First-principles data

* initially bare cubic TaN(100), after replacing 5.2 N per nm² by 3 Cl each, surface unit cell of 0.77 nm²: r2SCAN+rVV10 (remark: a rebuilt layer, which a real surface needn't reach; r2SCAN+rVV10's magnetism here may be an artefact; the slab may be too thin; the starting surface has a lower form) E_vac − EF 4.22 eV, modification-induced work function change, ΔΦ 1.09 eV
* gas-phase dissociative ionization e⁻ + Co(allyl)(CO)2 → Co(CO)2⁺ + allyl + 2 e⁻: PBE0-D3(BJ)//ωB97X-D3(BJ) (remark: not checked against measurements) thermodynamic threshold energy at 0 K 9.29 eV
* gas-phase reaction between RuF5 and SiCl3 yielding RuF4 and SiCl3F by abstraction: CCSD(T)//ωB97X-D3(BJ) (remark: the same calculation in ωB97M-V missed its lab check on transition metals' reaction enthalpies) reaction enthalpy ΔHr (298 K) -416.3 kJ/mol
* hydrogen-terminated silicon (111) surface with a single hydrogen atom on every outermost silicon atom, ordered monolayer of the alkyne C20H38 (Si-H* + R-C≡CH → Si-CH=CHR*, R = octadecyl), Γ = 3.91 molecules nm⁻², 2/cell: rev-vdW-DF2 (remark: this kind of calculation missed its lab check; such changes were mostly too negative) coating-induced vacuum level shift without band bending -0.98 eV
* W(110) with 0.9 Cl per nm² on its terrace, etch step *WCl + *Cl → WCl2(g) (the W is an adatom, and takes Cl from the terrace), 1.13 nm² cell: RPBE//r2SCAN+rVV10 (remark: not checked against measurements; a higher saddle may lie on the way) activation barrier 0.93 eV, reverse barrier from the adsorbed products 0.87 eV
* β-silicon nitride (space group P6_3/m), carbon–carbon complex (C(Si)–C(N)), charge 0, spin 1/2, on the N site with 3 Si at a mean 1.73 Å, about Cs symmetry, nucleus: Si with 3 N at 1.72 to 1.75 Å and 1 C at 1.86 Å, 1.86 Å from the atom with the most spin: DD-PBE0 on HSE06 geometries (remark: the isotropic part lacks core polarization) Si-29 contact hyperfine constant 41.1 MHz, ²⁹Si dipolar hyperfine coupling T (A∥ = a_iso + 2T) -1.70 MHz
* gas-phase reaction Zn(mmp)2 → Zn(mmp) + mmp, mmp: 1-methoxy-2-methyl-2-propoxo: ωB97M-V//PBE0-D3(BJ) (remark: not checked against measurements; unsure, as CCSD(T) disagrees) bond dissociation enthalpy, ΔH_298 402.8 kJ/mol, ΔG_rxn at 298 K and 1 bar 337 kJ/mol, ΔG_rxn at 500 K and 1 bar 290 kJ/mol, ΔG_rxn at 700 K and 1 bar 244 kJ/mol
* [WO(C2H2O3)(OH)2(H2O)]⁰(aq), distorted octahedral, singlet, ligand bound by 1 alcohol O and 1 carboxyl O; ligand, in any protonation state: glycolate: ωB97M-V/SMD//B3LYP-D4 with no outer waters energy of the highest occupied molecular orbital -10.398 eV, ε_LUMO (orbital may be diffuse) -0.041 eV, ΔE_solv (continuum model) -154.3 kJ/mol, dipole moment μ 12.67 D
* O vacancy in an O-enriched stack of amorphous Al2O3 between Mo(110) electrodes, 6.2 extra O per nm², amorphous Al2O3 region, 3.7 Å away from the last atomic plane of the electrode at interface 1, bonded to 3×Al, 8.9×10¹³ cm⁻²: r²SCAN (remark: one site in one model; unstable Bader basins) Bader electrons gained by the electrode from the defect 0.00
* breakdown of CCHCHCO already adsorbed on iridium (211) into CHCHC* and CO*: r2SCAN+rVV10//rev-vdW-DF2 (remark: the same calculation in rev-vdW-DF2 missed its lab check) intrinsic activation energy of the surface step, from the adsorbed reactant 0.17 eV
* 4H-silicon carbide, carbon–aluminum complex (C(i)–Al(Si)), 4H polytype, charge 0, Cs symmetry, local vibrational mode: the highest of 2, mainly a stretch of C-C: r²SCAN kinetic energy distribution (KED) fraction for the C atom in the defect 0.50, fraction of the mode's kinetic energy on one C atom 1.29 Å from the defect C atom 0.50, inclination to the c axis of the motion of the carbon atom in the defect 86 °
* Ru(0001) with 1 ML of H in fcc sites, Cl atom (bonded to Al; one of 3 alike) of intact adsorbed AlCl3, at a coverage of 0.99/nm²: PBEsol ΔSCF on r2SCAN+rVV10 geometries (remark: its lab check passed, but had no case like this) Cl 2p3/2 XPS peak position on a Fermi-referenced binding-energy scale calibrated with one measured line 197.92 eV